Computed values

tetragonal KCo2N2 in I4/mcm, No. 140 by DFT-r2SCAN => largest atomic moment 1.06 μB, magnetisation 0.00 T, size of the spin polarisation at Fermi level 0.00 %
monoclinic Fe11O16 in Pm, No. 6 by r2SCAN+U => largest atomic moment 3.92 μB, magnetisation 0.93 T, lead of parallel spins over the best other order -175 meV per magnetic atom
tetragonal CoNiPt2 in P4/mmm, No. 123 by DFT-r2SCAN => largest atomic moment 2.19 μB, magnetisation 0.82 T, size of the spin polarisation at Fermi level 68 %, lead of parallel spins over the best other order 34 meV per magnetic atom
V6NiGe in Pm-3 by DFT-r2SCAN => largest atomic moment 0.41 μB, magnetisation 0.35 T, size of the spin polarisation at Fermi level 24 %, lead of parallel spins over the best other order 9 meV per magnetic atom